Calculated properties

Formula, Space group, Case, Theory, Quadrupole coupling constant C_Q(²⁷Al) [MHz], Integrated spin magnetization in the atom's Voronoi volume [electrons]
AlN (aluminum nitride), -, "Li–vacancy complex (Li_Al–V_N), charge -2, spin 1/2, about Cs symmetry, nucleus: Al with 4 N at 1.86 to 1.91 Å, 5.86 Å from the atom with the most spin, mean of 2 alike", PBEsol on HSE06 geometries, -3.21, 0.009
α-alumina, R-3c, "Al-site Os, charge +2, spin 3/2, about C3 symmetry, nucleus: Al with 6 O at 1.80 to 2.07 Å, 2.9 Å from the atom with the most spin, mean of 3 alike", DD-PBE0 on HSE06 geometries, -3.67, 0.003